Computed values

formula; space group; theory; result; lab value
Co2Ge3O8; R-3m; r2SCAN+U; net magnetic moment 0.00 μB per atom; -
InCuLa2Se3S2; Cmc2_1; r2SCAN+rVV10; "shear modulus 34.6 GPa; Young's modulus 90.5 GPa"; -
CrY2O4; I4/mmm; r2SCAN+U; "largest atomic moment 2.83 μB; magnetisation 0.00 T; lead of parallel spins over the best other order -128 meV per magnetic atom"; -
zincblende gallium nitride; F-43m; PBE; formation energy -0.44 eV per atom; GaN (P63mc): formation enthalpy -37.7 kcal/mol (N2 equilibrium pressure)